{"compound": "unfunctionalized RuAl(110)", "system": "ordered monolayer of the thiol C18H38S (R-SH → RS* + ½ H2, R = octadecyl), areal density 3.19 nm⁻², 2-molecule supercell", "method": "optB88-vdW on rev-vdW-DF2 geometries", "remark": "this kind of calculation missed its lab check; r2SCAN+rVV10's magnetism here may be an artefact; such changes were mostly too negative; noisy by about 0.05 eV", "work function shift ΔΦ on coating [eV]": -1.01}
{"compound": "dissociation of adsorbed AlClI into AlCl* and I* on Al-terminated Ni2Al3(10-11)", "method": "harmonic transition-state theory on RPBE//rev-vdW-DF2", "decadic logarithm of the forward rate coefficient in s⁻¹ at 200 °C": 10.4, "decadic logarithm of the forward rate coefficient in s⁻¹ at 300 °C": 10.7, "decadic logarithm of the forward rate coefficient in s⁻¹ at 400 °C": 10.9, "log10(k_rev/s⁻¹) at 300 °C, per site at unit coverages": 4.6}
{"compound": "pseudomorphic Si on Si0.75Ge0.25(001)", "system": "Si atom (bonded to 1 H at 1.60 Å and 3 Si at 2.34 to 2.35 Å; bonded to the added H; 0.4 Å into the Si from the interface) at interstitial H (charge +1; 1.3 Å into the Si from the interface) in a stack", "method": "HSE06", "remark": "one small model of the interface", "q_Si (IAO, ground state) [e]": 0.23}
{"compound": "clean zb ZnS(110) slab", "system": "etch step Br2(g) → Br (on 1 S) + Br (on 2 Zn) (Br2 breaking its Br-Br bond), 1.22 nm² surface cell", "method": "transition-state theory on HSE06-D3(BJ)//r²SCAN+rVV10", "remark": "not checked against measurements; a lower path may exist", "log10 of the surface reaction rate constant in s⁻¹ at 25 °C, from the adsorbed state": 7.6, "log10 of the surface reaction rate constant in s⁻¹ at 250 °C, from the adsorbed state": 9.8, "log10 of the surface reaction rate constant in s⁻¹ at 600 °C, from the adsorbed state": 11.0}